Relaxed structures from a DFT study of the reaction O-Sb(NMe2)2* + H2O + H2O → O-Sb(NMe2)(OH)* + HNMe2 + H2O (co-reactant's ligand exchange; following O-H* + Sb(NMe2)3 → O-Sb(NMe2)2* + HNMe2; the grafted Sb is bonded to one O of the surface) on α-cristobalite SiO2(101) with 4.9 single silanols per nm²

They can include metastable forms and reference structures, such as a clean host or a free molecule. Learned potentials proposed many of the starting structures, and made any amorphous part.

A slab (C4H31N2O66SbSi32), relaxed in r2SCAN+rVV10 with the first 40 atoms held:
136
Lattice="12.8567 0 0 -2.0524 12.6918 0 0 0 27.5" pbc="T T F"
H 7.08 2.814 6
H 3.353 5.987 6
H -0.375 9.16 6
H 8.755 12.333 6
H 1.73 0.184 6.474
H 10.859 3.357 6.474
H 7.132 6.53 6.474
H 3.405 9.703 6.474
O 5.86 1.102 7.332
O 2.133 4.275 7.332
O 11.262 7.448 7.332
O 7.535 10.621 7.332
Si 6.589 2.542 7.355
Si 2.862 5.715 7.355
Si -0.866 8.888 7.355
Si 8.264 12.061 7.355
Si 2.254 0.294 7.843
O 9.266 0.518 7.774
Si 11.383 3.467 7.843
O 5.539 3.691 7.774
Si 7.656 6.64 7.843
O 1.812 6.864 7.774
Si 3.929 9.813 7.843
O 10.942 10.037 7.774
O 0 2.816 7.898
O 9.129 5.989 7.898
O 5.402 9.162 7.898
O 1.675 12.335 7.898
Si 5.232 0.017 8.345
O 2.383 1.84 8.29
Si 1.505 3.19 8.345
O 11.512 5.013 8.29
Si 10.634 6.363 8.345
O 7.785 8.186 8.29
Si 6.907 9.536 8.345
O 4.058 11.358 8.29
O 7.806 2.577 8.414
O 4.078 5.75 8.414
O 0.351 8.923 8.414
O 9.48 12.096 8.414
Si 10.78 11.239 8.845
Si 9.108 1.72 8.853
O 10.407 2.678 8.864
Si 5.374 4.891 8.864
O 6.681 5.843 8.865
Si 1.647 8.066 8.852
O 2.956 9.013 8.865
O -0.775 12.194 8.865
O 5.247 0.659 9.83
O 1.528 3.859 9.805
O 10.651 6.998 9.828
O 6.968 10.136 9.837
O 10.573 10.659 10.338
O 8.949 1.145 10.357
O 5.171 4.347 10.376
O 1.402 7.517 10.351
O 0.107 2.156 11.205
Si 0.878 3.583 11.246
O 9.209 5.323 11.249
O 1.797 11.625 11.194
Si 4.614 0.362 11.287
Si 9.997 6.737 11.275
O 5.503 8.473 11.278
Si 6.298 9.883 11.277
O -0.161 4.766 11.604
O 8.977 7.942 11.63
O 5.285 11.104 11.56
O 3.591 1.541 11.697
Si 9.425 1.354 11.891
Si 5.633 4.508 11.925
Si 1.918 7.677 11.876
Si -1.757 10.87 11.851
O 3.388 7.035 12.008
O 7.121 3.913 12.124
O -0.298 10.222 12.052
O 10.905 0.771 12.17
O -1.632 12.432 12.234
O 9.498 2.915 12.29
O 2.055 3.603 12.342
O 2.055 9.225 12.331
O 5.802 0.337 12.389
Si 12.466 1.13 12.362
Si 8.661 4.293 12.383
O 5.729 6.06 12.377
O 11.161 6.755 12.396
Si 4.902 7.447 12.39
O 7.45 9.903 12.419
Si 1.242 10.629 12.353
Si 5.087 12.192 12.742
O 8.396 0.531 12.834
Si 3.321 2.699 12.806
Si -0.38 5.885 12.753
O 0.891 6.881 12.843
Si 8.805 9.088 12.756
O 10.049 10.114 12.827
O 4.623 3.669 12.872
O 1.442 11.412 13.74
O -0.121 1.814 13.818
O 8.838 4.984 13.848
O 5.051 8.099 13.867
H 4.915 9.048 13.985
H 0.82 1.888 14.067
O 4.918 11.406 14.148
O 2.826 2.096 14.215
H 9.744 5.054 14.176
O -0.721 5.165 14.174
O 8.716 8.412 14.242
H -0.385 4.271 14.304
H 8.274 7.558 14.308
H 5.72 0.817 14.776
H 3.274 1.373 14.785
H 5.642 11.59 14.817
H -1.67 11.209 14.976
H 7.361 12.671 15.107
H -0.645 12.624 15.21
Sb 1.892 11.096 15.633
H 8.692 9.476 15.691
C -1.058 11.75 15.712
O 6.893 12.085 15.71
C 5.335 1.056 15.764
H 5.259 2.145 15.842
N 3.99 0.478 15.931
H -1.066 9.089 16.024
H 7.548 11.395 15.97
N -0.006 10.915 16.251
O 8.651 10.153 16.393
H 6.051 0.708 16.518
H 9.561 10.429 16.528
H -1.723 12.11 16.513
C -0.486 9.651 16.772
H 0.343 9.018 17.093
C 3.435 0.915 17.218
H 3.312 2.003 17.188
H 2.465 0.458 17.397
H -1.131 9.812 17.647
H 4.093 0.677 18.063

A slab (C4H31N2O66SbSi32), relaxed in r2SCAN+rVV10 with the first 40 atoms held:
136
Lattice="12.8567 0 0 -2.0524 12.6918 0 0 0 27.5" pbc="T T F"
H 7.08 2.814 6
H 3.353 5.987 6
H -0.375 9.16 6
H 8.755 12.333 6
H 1.73 0.184 6.474
H 10.859 3.357 6.474
H 7.132 6.53 6.474
H 3.405 9.703 6.474
O 5.86 1.102 7.332
O 2.133 4.275 7.332
O 11.262 7.448 7.332
O 7.535 10.621 7.332
Si 6.589 2.542 7.355
Si 2.862 5.715 7.355
Si -0.866 8.888 7.355
Si 8.264 12.061 7.355
Si 2.254 0.294 7.843
O 9.266 0.518 7.774
Si 11.383 3.467 7.843
O 5.539 3.691 7.774
Si 7.656 6.64 7.843
O 1.812 6.864 7.774
Si 3.929 9.813 7.843
O 10.942 10.037 7.774
O 0 2.816 7.898
O 9.129 5.989 7.898
O 5.402 9.162 7.898
O 1.675 12.335 7.898
Si 5.232 0.017 8.345
O 2.383 1.84 8.29
Si 1.505 3.19 8.345
O 11.512 5.013 8.29
Si 10.634 6.363 8.345
O 7.785 8.186 8.29
Si 6.907 9.536 8.345
O 4.058 11.358 8.29
O 7.806 2.577 8.414
O 4.078 5.75 8.414
O 0.351 8.923 8.414
O 9.48 12.096 8.414
Si 9.11 1.723 8.85
Si 10.782 11.24 8.847
O 10.408 2.68 8.863
Si 5.374 4.888 8.863
O 6.678 5.846 8.864
Si 1.644 8.064 8.851
O 2.956 9.01 8.867
O -0.774 12.195 8.865
O 5.258 0.672 9.823
O 1.534 3.869 9.799
O 10.679 7.013 9.819
O 6.912 10.094 9.863
O 1.369 7.507 10.339
O 10.583 10.666 10.344
O 8.966 1.159 10.359
O 5.189 4.312 10.366
O 0.157 2.146 11.205
Si 0.903 3.584 11.246
O 9.192 5.358 11.203
O 1.873 11.609 11.193
Si 4.637 0.371 11.283
Si 10.012 6.752 11.254
Si 6.315 9.897 11.349
O 5.534 8.495 11.495
O -0.155 4.749 11.609
O 9.008 7.968 11.603
O 3.577 1.519 11.69
O 5.333 11.139 11.66
Si -1.712 10.87 11.848
Si 9.473 1.405 11.878
Si 5.658 4.477 11.912
O 3.384 6.974 11.905
Si 1.924 7.649 11.851
O -0.246 10.234 12.017
O 7.156 3.899 12.119
O 10.939 0.793 12.153
O 9.574 2.974 12.248
O -1.606 12.427 12.247
O 2.09 3.622 12.329
Si 8.689 4.321 12.349
O 5.744 6.029 12.344
O 2.084 9.192 12.304
Si 1.299 10.608 12.34
O 5.833 0.409 12.378
Si 12.502 1.131 12.366
O 11.161 6.743 12.391
O 7.528 9.968 12.433
Si 4.848 7.374 12.46
Si -0.375 5.876 12.75
Si 8.854 9.096 12.745
O 8.423 0.643 12.841
Si 3.332 2.688 12.797
O 0.898 6.866 12.837
O 10.124 10.085 12.835
Si 5.13 12.301 12.761
O 4.659 3.623 12.862
O 1.499 11.384 13.73
O -0.085 1.819 13.82
O 8.904 5.035 13.806
O 4.656 7.858 13.976
H 0.858 1.882 14.069
H 9.813 5.009 14.137
O 2.816 2.09 14.201
O -0.731 5.159 14.171
H 8.679 7.413 14.218
O 8.649 8.379 14.204
O 4.982 11.586 14.214
H -0.376 4.273 14.308
H 5.319 8.295 14.542
H 6.054 10.091 14.722
H 5.655 0.968 14.783
H 3.24 1.35 14.774
H -1.568 10.905 14.984
H 5.386 11.997 15.013
H 7.23 9.129 15.068
H -0.661 12.408 15.2
O 6.373 9.463 15.395
Sb 1.989 11.081 15.617
C -1.003 11.505 15.709
C 5.259 1.135 15.783
N 3.95 0.473 15.92
H 5.118 2.214 15.903
H -0.771 8.849 16.068
N 0.12 10.768 16.254
H 5.992 0.8 16.526
H 6.44 11.063 16.472
H -1.696 11.803 16.508
O 6.203 12.007 16.549
H 7.039 12.481 16.553
C -0.251 9.478 16.805
H 0.633 8.935 17.148
C 3.355 0.854 17.206
H 3.185 1.935 17.203
H 2.403 0.35 17.353
H -0.919 9.604 17.666
H 4.008 0.621 18.058

A slab (C4H31N2O66SbSi32), relaxed in r2SCAN+rVV10 with the first 40 atoms held:
136
Lattice="12.8567 0 0 -2.0524 12.6918 0 0 0 27.5" pbc="T T F"
H 7.08 2.814 6
H 3.353 5.987 6
H -0.375 9.16 6
H 8.755 12.333 6
H 1.73 0.184 6.474
H 10.859 3.357 6.474
H 7.132 6.53 6.474
H 3.405 9.703 6.474
O 5.86 1.102 7.332
O 2.133 4.275 7.332
O 11.262 7.448 7.332
O 7.535 10.621 7.332
Si 6.589 2.542 7.355
Si 2.862 5.715 7.355
Si -0.866 8.888 7.355
Si 8.264 12.061 7.355
Si 2.254 0.294 7.843
O 9.266 0.518 7.774
Si 11.383 3.467 7.843
O 5.539 3.691 7.774
Si 7.656 6.64 7.843
O 1.812 6.864 7.774
Si 3.929 9.813 7.843
O 10.942 10.037 7.774
O 0 2.816 7.898
O 9.129 5.989 7.898
O 5.402 9.162 7.898
O 1.675 12.335 7.898
Si 5.232 0.017 8.345
O 2.383 1.84 8.29
Si 1.505 3.19 8.345
O 11.512 5.013 8.29
Si 10.634 6.363 8.345
O 7.785 8.186 8.29
Si 6.907 9.536 8.345
O 4.058 11.358 8.29
O 7.806 2.577 8.414
O 4.078 5.75 8.414
O 0.351 8.923 8.414
O 9.48 12.096 8.414
Si 10.78 11.24 8.845
Si 9.108 1.721 8.854
O 10.408 2.677 8.864
Si 5.374 4.892 8.868
O 6.682 5.843 8.864
Si 1.644 8.064 8.851
O 2.956 9.01 8.866
O -0.774 12.192 8.865
O 5.243 0.661 9.829
O 1.537 3.859 9.805
O 10.666 6.999 9.826
O 6.974 10.114 9.848
O 1.373 7.509 10.342
O 10.562 10.663 10.337
O 8.943 1.158 10.363
O 5.181 4.36 10.388
O 0.135 2.133 11.189
Si 0.892 3.567 11.246
O 9.218 5.307 11.22
O 1.813 11.609 11.19
Si 4.614 0.352 11.286
Si 10.008 6.72 11.263
O 5.541 8.433 11.31
Si 6.314 9.85 11.29
O -0.16 4.739 11.606
O 8.986 7.921 11.621
O 5.296 11.074 11.563
O 3.586 1.518 11.713
Si 11.098 10.861 11.849
Si 9.431 1.357 11.896
Si 5.631 4.513 11.943
O 3.373 7.014 11.946
Si 1.904 7.662 11.861
O -0.299 10.212 12.026
O 10.915 0.778 12.145
O 7.128 3.939 12.147
O -1.636 12.419 12.249
O 9.495 2.915 12.314
O 2.066 3.591 12.344
O 2.044 9.208 12.315
Si 1.238 10.615 12.344
O 5.819 0.338 12.373
Si 12.475 1.126 12.355
Si 8.673 4.303 12.379
O 5.706 6.057 12.426
O 11.161 6.732 12.395
Si 4.859 7.437 12.408
O 7.462 9.884 12.442
Si 5.106 12.197 12.709
O 8.405 0.521 12.83
Si 3.325 2.681 12.82
Si -0.379 5.861 12.752
O 0.89 6.858 12.84
Si 8.819 9.056 12.756
O 10.058 10.085 12.821
O 4.632 3.645 12.876
O 1.443 11.393 13.73
O -0.117 1.836 13.799
O 8.902 5.038 13.823
O 4.738 8.173 13.837
H 0.822 1.896 14.059
H 4.477 10.598 14.093
O 4.982 11.422 14.146
O 2.823 2.089 14.231
H 9.809 4.998 14.159
O -0.729 5.137 14.17
H 8.679 7.379 14.231
O 8.668 8.346 14.224
H -0.397 4.239 14.292
H 5.464 8.473 14.423
H 5.569 0.675 14.816
H 3.209 1.336 14.804
H 10.952 11.338 14.948
H 6.352 10.305 15.041
H -0.777 12.665 15.247
H 7.324 9.119 15.28
O 6.441 9.459 15.509
Sb 1.688 10.994 15.664
C -1.245 11.791 15.698
C 5.214 0.884 15.822
H -1.391 9.104 15.828
N 3.841 0.372 15.979
H 5.198 1.97 15.955
N -0.239 10.852 16.151
H 5.917 0.45 16.542
H -1.873 12.129 16.533
C -0.782 9.586 16.605
H 0.02 8.898 16.883
H 5.275 10.092 16.984
C 3.314 0.788 17.283
H 3.236 1.88 17.296
H 2.324 0.368 17.45
H -1.419 9.73 17.487
O 4.634 10.586 17.518
H 3.966 0.488 18.114
H 5.114 10.803 18.32

A slab (C4H31N2O66SbSi32), relaxed in r2SCAN+rVV10 with the first 40 atoms held:
136
Lattice="12.8567 0 0 -2.0524 12.6918 0 0 0 27.5" pbc="T T F"
H 7.08 2.814 6
H 3.353 5.987 6
H -0.375 9.16 6
H 8.755 12.333 6
H 1.73 0.184 6.474
H 10.859 3.357 6.474
H 7.132 6.53 6.474
H 3.405 9.703 6.474
O 5.86 1.102 7.332
O 2.133 4.275 7.332
O 11.262 7.448 7.332
O 7.535 10.621 7.332
Si 6.589 2.542 7.355
Si 2.862 5.715 7.355
Si -0.866 8.888 7.355
Si 8.264 12.061 7.355
Si 2.254 0.294 7.843
O 9.266 0.518 7.774
Si 11.383 3.467 7.843
O 5.539 3.691 7.774
Si 7.656 6.64 7.843
O 1.812 6.864 7.774
Si 3.929 9.813 7.843
O 10.942 10.037 7.774
O 0 2.816 7.898
O 9.129 5.989 7.898
O 5.402 9.162 7.898
O 1.675 12.335 7.898
Si 5.232 0.017 8.345
O 2.383 1.84 8.29
Si 1.505 3.19 8.345
O 11.512 5.013 8.29
Si 10.634 6.363 8.345
O 7.785 8.186 8.29
Si 6.907 9.536 8.345
O 4.058 11.358 8.29
O 7.806 2.577 8.414
O 4.078 5.75 8.414
O 0.351 8.923 8.414
O 9.48 12.096 8.414
Si 10.775 11.238 8.846
Si 9.109 1.72 8.853
O 10.407 2.68 8.863
Si 5.376 4.891 8.859
O 6.68 5.845 8.864
Si 1.65 8.067 8.856
O 2.955 9.018 8.864
O -0.775 12.189 8.866
O 5.242 0.639 9.838
O 1.52 3.846 9.813
O 10.665 7.004 9.824
O 6.945 10.166 9.826
O 10.527 10.653 10.329
O 8.954 1.152 10.358
O 5.182 4.333 10.366
O 1.454 7.517 10.365
O 0.111 2.15 11.241
O 9.195 5.331 11.217
O 5.478 8.493 11.231
Si 4.588 0.389 11.296
Si 0.87 3.583 11.259
Si 9.983 6.746 11.255
Si 6.265 9.911 11.259
O 1.743 11.669 11.253
O -0.17 4.774 11.601
O 8.956 7.946 11.589
O 5.25 11.122 11.578
O 3.587 1.603 11.656
Si 11.046 10.839 11.847
Si 9.418 1.368 11.896
Si 5.645 4.522 11.91
Si 1.913 7.717 11.906
O -0.347 10.19 12.006
O 7.128 3.932 12.144
O 3.388 7.11 12.147
O 10.892 0.781 12.185
O -1.672 12.398 12.241
O 9.508 2.934 12.28
O 5.75 6.088 12.308
O 2.017 9.268 12.341
O 5.766 0.384 12.413
Si 12.458 1.112 12.386
O 2.045 3.633 12.359
Si 8.674 4.31 12.369
O 11.132 6.758 12.396
Si 4.935 7.478 12.379
O 7.414 9.925 12.399
Si 1.163 10.648 12.38
Si -0.398 5.898 12.743
Si 8.738 9.062 12.742
Si 5.058 12.238 12.738
O 8.354 0.577 12.819
Si 3.326 2.734 12.794
O 0.865 6.904 12.84
O 10.006 10.062 12.823
O 4.619 3.718 12.866
O -0.098 1.772 13.846
O 8.904 5.024 13.823
O 5.15 8.203 13.831
O 1.251 11.373 13.803
H 0.847 1.831 14.079
O 2.874 2.096 14.198
H 9.812 4.978 14.156
O -0.74 5.181 14.168
H 8.705 7.406 14.243
H 6.057 8.183 14.167
O 8.422 8.325 14.162
H 4.941 10.534 14.176
O 4.888 11.498 14.177
H -0.353 4.312 14.325
H 3.33 1.348 14.727
H -1.217 10.474 14.724
H -0.928 12.115 15.3
H 5.933 0.668 15.386
H -0.028 8.603 15.647
C -1.054 11.081 15.62
Sb 1.98 11.094 15.641
N 3.909 0.457 15.962
H 5.17 2.133 16.021
C 5.246 1.047 16.14
H 10.898 11.012 16.235
N 0.097 10.615 16.397
C 0.003 9.16 16.594
H 2.028 0.517 16.925
H 2.945 2.025 16.945
C 3.027 0.936 17.03
H 5.661 0.833 17.131
H 0.851 8.802 17.182
H -0.909 8.927 17.152
H 3.415 0.699 18.027
H -0.078 11.019 18.045
O 2.533 11.162 18.294
H 3.077 10.435 18.609
H 1.676 11.106 18.786
O -0.004 11.036 19.052
H -0.43 11.845 19.344

A slab (C4H27N2O64SbSi32), relaxed in r2SCAN+rVV10 with the first 40 atoms held:
130
Lattice="12.8567 0 0 -2.0524 12.6918 0 0 0 27.5" pbc="T T F"
H 7.08 2.814 6
H 3.353 5.987 6
H -0.375 9.16 6
H 8.755 12.333 6
H 1.73 0.184 6.474
H 10.859 3.357 6.474
H 7.132 6.53 6.474
H 3.405 9.703 6.474
O 5.86 1.102 7.332
O 2.133 4.275 7.332
O 11.262 7.448 7.332
O 7.535 10.621 7.332
Si 6.589 2.542 7.355
Si 2.862 5.715 7.355
Si -0.866 8.888 7.355
Si 8.264 12.061 7.355
Si 2.254 0.294 7.843
O 9.266 0.518 7.774
Si 11.383 3.467 7.843
O 5.539 3.691 7.774
Si 7.656 6.64 7.843
O 1.812 6.864 7.774
Si 3.929 9.813 7.843
O 10.942 10.037 7.774
O 0 2.816 7.898
O 9.129 5.989 7.898
O 5.402 9.162 7.898
O 1.675 12.335 7.898
Si 5.232 0.017 8.345
O 2.383 1.84 8.29
Si 1.505 3.19 8.345
O 11.512 5.013 8.29
Si 10.634 6.363 8.345
O 7.785 8.186 8.29
Si 6.907 9.536 8.345
O 4.058 11.358 8.29
O 7.806 2.577 8.414
O 4.078 5.75 8.414
O 0.351 8.923 8.414
O 9.48 12.096 8.414
Si 10.777 11.238 8.85
Si 9.108 1.72 8.854
O 10.407 2.678 8.864
Si 5.375 4.89 8.861
O 6.68 5.845 8.865
Si 1.65 8.067 8.855
O 2.956 9.018 8.864
O -0.775 12.191 8.865
O 5.236 0.659 9.829
O 1.519 3.855 9.806
O 10.661 6.998 9.826
O 6.951 10.162 9.827
O 10.55 10.661 10.341
O 8.942 1.15 10.358
O 5.177 4.333 10.369
O 1.451 7.518 10.364
O 0.105 2.153 11.221
Si 0.863 3.588 11.247
O 9.19 5.328 11.228
O 5.494 8.474 11.228
O 1.755 11.66 11.21
Si 4.587 0.39 11.285
Si 9.981 6.742 11.26
Si 6.272 9.897 11.258
O -0.18 4.775 11.589
O 8.962 7.949 11.592
O 5.247 11.1 11.572
O 3.573 1.583 11.678
Si 9.405 1.358 11.898
Si 5.633 4.512 11.916
Si 1.91 7.712 11.905
Si 11.052 10.857 11.866
O 7.118 3.925 12.15
O 3.387 7.111 12.141
O -0.336 10.225 12.056
O 10.885 0.782 12.173
O 9.489 2.923 12.29
O 2.039 3.639 12.342
O 5.739 6.075 12.325
O 2.016 9.264 12.341
O -1.678 12.417 12.258
O 5.776 0.379 12.387
Si 12.445 1.131 12.378
Si 8.664 4.304 12.377
O 11.131 6.756 12.399
Si 4.935 7.471 12.38
O 7.418 9.923 12.4
Si 1.193 10.661 12.363
Si -0.401 5.892 12.741
Si 8.745 9.065 12.747
Si 5.05 12.214 12.73
O 8.355 0.544 12.82
Si 3.304 2.73 12.802
O 0.864 6.896 12.837
O 10.011 10.068 12.831
O 4.609 3.7 12.869
O -0.126 1.825 13.826
O 8.895 5.017 13.83
O 5.148 8.208 13.827
O 1.377 11.445 13.751
H 0.817 1.89 14.07
O 2.813 2.119 14.205
H 9.803 4.971 14.162
O -0.738 5.159 14.159
H 8.714 7.409 14.25
H 6.049 8.173 14.175
O 8.43 8.327 14.166
H 4.95 10.507 14.16
O 4.835 11.466 14.161
H -0.387 4.27 14.285
H 5.703 0.864 14.84
H 3.251 1.386 14.784
H -1.755 10.989 15.075
H -0.77 12.454 15.11
Sb 1.861 11.122 15.634
C -1.127 11.621 15.716
C 5.278 1.095 15.813
N 3.931 0.513 15.925
H 5.198 2.183 15.895
N -0.013 10.875 16.267
H -0.997 9.002 16.356
H -1.765 12.023 16.514
H 5.965 0.742 16.591
C -0.4 9.678 16.984
C 3.32 0.943 17.187
H 3.194 2.03 17.161
H 2.343 0.483 17.317
H 0.481 9.131 17.327
H -1.001 9.929 17.867
H 3.94 0.699 18.06

A slab (C2H22NO65SbSi32), relaxed in r2SCAN+rVV10 with the first 40 atoms held:
123
Lattice="12.8567 0 0 -2.0524 12.6918 0 0 0 27.5" pbc="T T F"
H 7.08 2.814 6
H 3.353 5.987 6
H -0.375 9.16 6
H 8.755 12.333 6
H 1.73 0.184 6.474
H 10.859 3.357 6.474
H 7.132 6.53 6.474
H 3.405 9.703 6.474
O 5.86 1.102 7.332
O 2.133 4.275 7.332
O 11.262 7.448 7.332
O 7.535 10.621 7.332
Si 6.589 2.542 7.355
Si 2.862 5.715 7.355
Si -0.866 8.888 7.355
Si 8.264 12.061 7.355
Si 2.254 0.294 7.843
O 9.266 0.518 7.774
Si 11.383 3.467 7.843
O 5.539 3.691 7.774
Si 7.656 6.64 7.843
O 1.812 6.864 7.774
Si 3.929 9.813 7.843
O 10.942 10.037 7.774
O 0 2.816 7.898
O 9.129 5.989 7.898
O 5.402 9.162 7.898
O 1.675 12.335 7.898
Si 5.232 0.017 8.345
O 2.383 1.84 8.29
Si 1.505 3.19 8.345
O 11.512 5.013 8.29
Si 10.634 6.363 8.345
O 7.785 8.186 8.29
Si 6.907 9.536 8.345
O 4.058 11.358 8.29
O 7.806 2.577 8.414
O 4.078 5.75 8.414
O 0.351 8.923 8.414
O 9.48 12.096 8.414
Si 10.774 11.238 8.847
Si 9.107 1.72 8.853
O 10.409 2.676 8.864
Si 5.379 4.893 8.852
O 6.681 5.848 8.864
Si 1.65 8.065 8.854
O 2.954 9.019 8.864
O -0.775 12.187 8.867
O 5.249 0.656 9.828
O 1.537 3.811 9.834
O 10.679 7.006 9.821
O 6.922 10.178 9.827
O 10.508 10.664 10.333
O 8.935 1.151 10.357
O 5.194 4.324 10.352
O 1.461 7.484 10.351
O 0.138 2.091 11.247
O 9.256 5.291 11.202
O 5.512 8.48 11.238
O 1.792 11.635 11.208
Si 4.605 0.373 11.282
Si 0.896 3.525 11.283
Si 10.019 6.718 11.257
Si 6.287 9.902 11.28
O -0.142 4.713 11.639
O 8.977 7.898 11.606
O 3.585 1.564 11.67
O 5.263 11.084 11.674
Si 11.06 10.803 11.844
Si 9.427 1.342 11.889
Si 5.692 4.513 11.881
Si 1.943 7.676 11.885
O -0.325 10.157 11.929
O 10.897 0.721 12.126
O 7.171 3.909 12.097
O 3.423 7.074 12.113
O 9.547 2.903 12.292
O 5.801 6.074 12.287
O 2.041 9.231 12.298
Si 1.183 10.605 12.313
O -1.655 12.351 12.292
O 5.786 0.4 12.389
Si 12.451 1.06 12.381
O 2.05 3.545 12.415
Si 8.714 4.282 12.355
O 11.179 6.733 12.384
Si 4.966 7.452 12.372
O 7.467 9.91 12.387
O 8.373 0.563 12.833
Si 3.389 2.715 12.799
O 4.663 3.712 12.831
Si -0.363 5.866 12.755
O 0.912 6.858 12.831
Si 8.768 9.024 12.752
O 10.058 9.999 12.835
Si 5.056 12.252 12.779
O 1.289 11.326 13.727
O -0.184 1.74 13.848
O 8.917 5.011 13.803
O 5.155 8.154 13.834
H 0.723 1.734 14.181
H 9.809 4.949 14.172
O -0.714 5.184 14.193
H 6.056 8.147 14.185
O 8.43 8.296 14.17
O 3.077 2.091 14.259
H 8.697 7.373 14.254
H 4.81 10.649 14.312
O 4.811 11.612 14.258
H -0.336 4.316 14.37
H 3.75 1.568 14.743
H 3.072 9.242 15.24
H 3.129 12.463 15.288
H 0.664 8.375 15.356
Sb 0.767 11.729 15.585
O 4.419 0.172 15.741
C 2.868 9.661 16.236
C 0.571 8.911 16.312
H -0.468 9.238 16.418
N 1.48 10.047 16.41
H 3.524 10.515 16.409
H 3.125 8.892 16.973
H 0.775 8.196 17.116

A slab (C2H22NO65SbSi32), relaxed in r2SCAN+rVV10 with the first 40 atoms held:
123
Lattice="12.8567 0 0 -2.0524 12.6918 0 0 0 27.5" pbc="T T F"
H 7.08 2.814 6
H 3.353 5.987 6
H -0.375 9.16 6
H 8.755 12.333 6
H 1.73 0.184 6.474
H 10.859 3.357 6.474
H 7.132 6.53 6.474
H 3.405 9.703 6.474
O 5.86 1.102 7.332
O 2.133 4.275 7.332
O 11.262 7.448 7.332
O 7.535 10.621 7.332
Si 6.589 2.542 7.355
Si 2.862 5.715 7.355
Si -0.866 8.888 7.355
Si 8.264 12.061 7.355
Si 2.254 0.294 7.843
O 9.266 0.518 7.774
Si 11.383 3.467 7.843
O 5.539 3.691 7.774
Si 7.656 6.64 7.843
O 1.812 6.864 7.774
Si 3.929 9.813 7.843
O 10.942 10.037 7.774
O 0 2.816 7.898
O 9.129 5.989 7.898
O 5.402 9.162 7.898
O 1.675 12.335 7.898
Si 5.232 0.017 8.345
O 2.383 1.84 8.29
Si 1.505 3.19 8.345
O 11.512 5.013 8.29
Si 10.634 6.363 8.345
O 7.785 8.186 8.29
Si 6.907 9.536 8.345
O 4.058 11.358 8.29
O 7.806 2.577 8.414
O 4.078 5.75 8.414
O 0.351 8.923 8.414
O 9.48 12.096 8.414
Si 9.11 1.722 8.848
Si 10.777 11.238 8.849
O 10.409 2.68 8.861
Si 5.378 4.892 8.852
O 6.679 5.849 8.864
Si 1.647 8.065 8.852
O 2.955 9.015 8.866
O -0.774 12.189 8.866
O 5.258 0.607 9.849
O 1.549 3.835 9.82
O 10.68 7.014 9.817
O 6.897 10.154 9.842
O 8.949 1.154 10.346
O 5.191 4.312 10.348
O 1.417 7.496 10.346
O 10.542 10.667 10.341
O 0.166 2.09 11.207
O 9.19 5.343 11.179
Si 9.998 6.744 11.245
Si 4.632 0.358 11.316
Si 0.894 3.536 11.256
O 5.464 8.53 11.325
Si 6.272 9.938 11.315
O 1.781 11.64 11.325
O 3.613 1.578 11.637
O -0.174 4.697 11.6
O 8.99 7.949 11.594
O 5.293 11.157 11.705
Si 9.447 1.392 11.869
Si 5.683 4.515 11.878
Si 1.909 7.651 11.878
Si 11.071 10.825 11.86
O 3.382 7.012 12.045
O -0.323 10.164 12.001
O 10.913 0.763 12.115
O 7.159 3.908 12.108
O 9.581 2.965 12.227
Si 8.701 4.31 12.333
O 5.789 6.083 12.257
O 2.046 9.199 12.324
O -1.64 12.378 12.287
Si 12.468 1.086 12.361
O 2.052 3.58 12.385
O 11.152 6.711 12.38
Si 4.902 7.427 12.368
O 7.458 9.912 12.414
Si 1.19 10.575 12.4
O 5.781 0.389 12.451
Si -0.393 5.833 12.731
O 8.383 0.67 12.823
Si 3.377 2.727 12.751
O 4.644 3.727 12.836
O 0.881 6.823 12.817
Si 8.775 9.049 12.765
O 10.044 10.051 12.842
Si 5.107 12.307 12.849
O -0.153 1.804 13.81
O 8.911 5.03 13.786
O 4.935 8.018 13.89
O 1.277 11.257 13.864
H 0.757 1.775 14.138
O 3.02 2.043 14.19
H 9.804 4.968 14.151
O -0.725 5.117 14.159
H 8.673 7.35 14.21
O 8.515 8.301 14.184
H -0.439 4.201 14.259
H 5.787 8.282 14.256
O 5.083 11.75 14.346
H 3.51 1.246 14.412
H -1.069 8.062 14.683
H 4.492 11.038 14.672
H 3.568 9.12 14.782
H -1.039 9.808 14.848
C -0.702 8.879 15.313
N 0.752 8.829 15.388
O 3.474 9.889 15.373
H 0.926 6.755 15.544
Sb 1.674 10.598 15.686
C 1.23 7.649 16.095
H 2.319 7.651 16.158
H -1.189 8.785 16.295
H 0.822 7.567 17.113
